First-principles data

compound, space group, method, result, expt.
W3O6(BO3)2, P1, DFT (PBEsol), magnetic moment 0.00 μ_B/atom, -
kesterite copper zinc germanium sulfide, -, r2SCAN meta-GGA, crystal density 4.41 g/cm3; energy relative to the most stable decomposition products -6 meV/atom; cohesion energy 3.69 eV atom⁻¹, Cu2ZnGeS4 (tetragonal): density = 4.3561 g/cm³ (calculated from X-ray cell)
Br3 Cl3 Sb1 Y1, "R3, No. 146", HSE06+D3, formation energy from the elements -1.55 eV atom⁻¹, -
BaAg2S2, R-3m, r2SCAN+rVV10 with independent particles and r2SCAN+rVV10's gap, independent-particle electronic dielectric constant 7.13; difference in optical absorption threshold between polarizations 0.79 eV, -
B2 C2 Yb1, "Pbcn, No. 60", r2SCAN meta-GGA, formation energy from the elements -0.40 eV atom⁻¹, -
InTeCl, C2/m, optB86b-vdW, formation energy from the elements -0.69 eV atom⁻¹, -
SrNb2S4 (strontium niobium sulfide), "Imm2, No. 44", r2SCAN meta-GGA, crystal density 4.52 g/cm3, -
KIn2S3 (potassium indium sulfide), "P-3m1, No. 164", r2SCAN+rVV10, volume per atom 23.0 Å³ per atom, -
Rb2(IO3)(NO3), Cm, HSE06 hybrid DFT, theoretical band-gap energy 4.12 eV, -
Li1 Mg1 P1 S4, "I-4, No. 82", DFT (PBEsol), magnetic moment 0.00 μ_B/atom, -
Nb2CAs MAX phase, -, r2SCAN meta-GGA, magnetic moment 0.00 μ_B/atom, -
Pt4PbSb7 (platinum lead antimonide), "R3, No. 146", r2SCAN meta-GGA, theoretical band-gap energy 0.00 eV, -